At the DFT (LDA) level, Al2NP in P-4m2 shows a Debye temperature from elastic constants of 641.0 K.

According to DFT-PBEsol, ZnMgSe$_2$ in #156 has a Debye temperature from elastic constants of 245.8 K.

According to DFT-PBEsol, rhombohedral Al4C3 in R-3m has a Debye temperature from elastic constants of 904.8 K.

According to PET-OMAD-S (machine-learned potential), CuAu-ordered GaAlAs2 in P-4m2 has a Debye temperature from elastic constants of 333.7 K.

According to DFT (r2SCAN), gold has a Debye temperature from elastic constants of 129.4 K. Experimentally, Au (Fm-3m) has a Debye temperature of 165 K (fcc, 0 K, calorimetric).

At the DFT-PBEsol level, SnGaSrH in #156 (biaxial ε$_∥$ = +0.8%, (0001) plane) shows a Debye temperature from elastic constants of 293.1 K.

At the DFT-PBEsol level, hcp technetium shows a Debye temperature from elastic constants of 505.1 K. In experiments on it, the Debye temperature is 411 K (A3).

At the DFT-PBE level, Ge3C in P-4m2 shows a Debye temperature from elastic constants of 428.9 K.

According to DFT (r2SCAN), W$_2$TaTi in #99 has a Debye temperature from elastic constants of 282.4 K.

At the DFT-PBEsol level, InBP2 in P3m1 shows a Debye temperature from elastic constants of 397.7 K.

At the DFT-PBEsol level, AlBaGe in #187 shows a Debye temperature from elastic constants of 300.3 K.

According to DFT-PBE, CuZnY$_2$ in #225 has a Debye temperature from elastic constants of 278.7 K and a mixing energy relative to YZn and YCu in the Pm$\bar{3}$m structure of 9.823 meV per atom.

At the DFT (r2SCAN) level, Cu$_2$La in #191 shows a Debye temperature from elastic constants of 188.8 K.

According to DFT-PBEsol, hexagonal close-packed osmium has a Debye temperature from elastic constants of 482.3 K. In experiments on it, the Debye temperature is 500 K (low-temperature value).

According to DFT-PBEsol, HfWC in P3m1 has a Debye temperature from elastic constants of 383.5 K.

According to DFT-PBEsol, SiGe in P-3m1 (+2% biaxial strain in the (0001) plane) has a Debye temperature from elastic constants of 428.8 K.